Simulation summary

We ran rev-vdW-DF2 on an ordered monolayer of the carboxylic acid C7HF5O2 (R-COOH → RCOO* + H*, R = pentafluorophenyl, H* on a surface anion) on pristine α-Al₂O₃(0001) (2.04 molecules/nm², 2 per cell) (remark: not checked against measurements; a surface atom has sunk, which raises the work function, and another form may be as low) and found that its reaction energy per molecule (from the uncoated surface and the gas, negative if favourable) is -2.92 eV and its reaction energy per area (from the uncoated surface and the gas, negative if favourable) is -6.0 eV/nm².
We ran BEEF-vdW on rev-vdW-DF2 geometries on an ordered monolayer of the phosphonic acid C10H6F17O3P (R-PO(OH)2 → RPO3* + H2, R = 1H,1H,2H,2H-perfluorodecyl) on clean Au(111) single-crystal surface (2.29 molecules/nm², 1 per cell) (remark: not checked against measurements; without the herringbone reconstruction) and found that its reaction energy per molecule (from the uncoated surface and the gas, negative if favourable) is 0.85 eV and its work function of the uncoated surface is 5.38 eV.
When an ordered monolayer of the thiol C11H24OS (R-SH → RS* + H*, R = 11-hydroxyundecyl, H* on a surface anion) on bare AlN(10-10) (2.59 molecules per nm², 2 per cell) is calculated with r2SCAN+rVV10 on rev-vdW-DF2 geometries (remark: not checked against measurements), the reaction energy per molecule (from the uncoated surface and the gas, negative if favourable) is -4.09 eV.
When an ordered monolayer of the thiol C11H24OS (R-SH → RS* + H*, R = 11-hydroxyundecyl, H* on a surface anion) on bare rutile SnO2(110) (4.66 molecules per nm², 2 per cell) is calculated with optB88-vdW on rev-vdW-DF2 geometries (remark: not checked against measurements; sensitive to the slab's thickness), the reaction energy per molecule (from the uncoated surface and the gas, negative if favourable) is -2.60 eV.
We ran optB88-vdW on rev-vdW-DF2 geometries on an ordered monolayer of the phosphonic acid C2H7O3P (R-PO(OH)2 → RPO3H* + H*, R = ethyl, H* on a surface anion) on pristine (10-10) surface of wurtzite ZnO (2.98 molecules/nm², 1 per cell) (remark: not checked against measurements) and found that its reaction energy per molecule (from the uncoated surface and the gas, negative if favourable) is -3.64 eV.
When an ordered monolayer of the silanetriol C11H24O3Si (O-H* + R-Si(OH)3 → O-Si(OH)2R* + H2O, R = undec-10-enyl) on 4H-SiC(0001), with one OH on each top Si atom (4.07 molecules/nm², 1 per cell) is calculated with BEEF-vdW on rev-vdW-DF2 geometries (remark: not checked against measurements; on the hexagonally stacked one of this polytype's two terraces; the silanes aren't cross-linked), the reaction energy per molecule (from the uncoated surface and the gas, negative if favourable) is -0.61 eV.
When an ordered monolayer of the sulfonic acid C6H6O3S (R-SO3H → RSO3* + H*, R = phenyl, H* on a surface anion) on bare tetragonal SrTiO3(001), SrO-ended (2.2 molecules per nm², 2 per cell) is calculated with optB88-vdW on rev-vdW-DF2 geometries (remark: not checked against measurements), the reaction energy per molecule (from the uncoated surface and the gas, negative if favourable) is -3.46 eV.
We ran r2SCAN+rVV10 on rev-vdW-DF2 geometries on an ordered monolayer of the thiol C11H25NS (R-SH → RS* + ½ H2, R = 11-aminoundecyl) on unfunctionalized NiAl(110) (4.33 molecules/nm², 1 per cell) (remark: not checked against measurements) and found that its reaction energy per molecule (from the uncoated surface and the gas, negative if favourable) is -2.20 eV and its work function of the uncoated surface is 4.90 eV.